Calculated properties

an N vacancy near the interface of SiO2 on Si3N4, 5.0 Å into the amorphous Si3N4 from interface 2, at a site bonded to 3 Si
functional: HISS
remark: one site in one model; the glass itself may hold the carrier; not converged with the cell's size; the same calculation in HSE06 missed its lab check
(-1/-2) charge transition level above the a-Si3N4 VBM: 4.93 eV